Calculated properties

When W2CoPt intermetallic (Pmm2) (at 8 GPa) is calculated with EAM (force field), the atomic volume is 14.8 Å³/atom.
We ran PET-OMat-S (machine-learned potential) on Co6Pd (C2/m) (-2% biaxial strain in the (100) plane) and found that its atomic volume is 11.3 Å³/atom.